First-principles data

We ran RPBE on rescaled r2SCAN geometries on F bound to the P vacancy in molybdenum phosphide (MoP) (P-6m2) (F next to 6 Mo and 1 P, including the vacancy's formation, F taken from F2 gas, removed P referred to the pure element) (remark: not checked against measurements) and found that its energy of solution ΔE_sol (ZPE not included) is 1.28 eV and its energy of solution corrected for zero-point vibrations using r2SCAN frequencies is 1.29 eV.
We ran ωB97M-V//r2SCAN+rVV10 on the reaction O-Co(iPr-amd)* + H2S → O-Co(SH)* + HiPr-amd (co-reactant's ligand exchange; following O-H* + Co(iPr-amd)2 → O-Co(iPr-amd)* + HiPr-amd; the grafted Co is bonded to one O and one OH of the surface; iPr-amd = N,N'-diisopropylacetamidinato) on α-cristobalite SiO2(101) with 4.9 single silanols per nm² (1.63 nm² cell) (remark: not checked against measurements; the reference surface isn't in its lowest form; the reference surface relaxed to a lower form) and found that its E_ads before reaction (negative = bound) is -0.44 eV, its reaction energy from separated reactants to separated products is 0.42 eV, its reaction energy from separated reactants to separated products, best site found is 0.40 eV, its pre-desorption reaction energy, from separated reactants to adsorbed products is -0.90 eV and its ΔE_des of the gaseous product is 1.32 eV.
When silver on the silicon site in hafnon (hafnium silicate) is calculated with r2SCAN with HSE06 band edges (remark: less sure for a partly filled d or f shell; the host's gap may be too narrow), the (2-/3-) CTL above the VBM is 4.36 eV and the (2-/3-) CTL below the CBM is 2.89 eV.
When vanadium (V, which isn't a vacancy) on Mg's site in MgO (Fm-3m) (net spin 1 μB at charge +2 and 2 μB at charge +1) is calculated with HSE06 (remark: such values missed their lab check), the structural relaxation energy of the q = +2 state from the atomic positions of the q = +1 state is 1.25 eV, the mean number of phonons emitted (Huang–Rhys factor) on relaxing in charge state +2 from the charge +1 geometry is 16, the effective phonon frequency ħΩ for charge state +2 in the +2/+1 configuration coordinate diagram is 74 meV, the structural relaxation energy of the q = +1 state from the atomic positions of the q = +2 state is 1.29 eV, the mean number of phonons emitted (Huang–Rhys factor) on relaxing in charge state +1 from the charge +2 geometry is 17 and the effective phonon frequency ħΩ for charge state +1 in the +2/+1 configuration coordinate diagram is 70 meV.